First-principles data

MS2 run on Mn2CO in P-6m2 finished: mean Fermi velocity = 3.869 10⁵ m/s, largest spin moment on one atom = 3.126 μB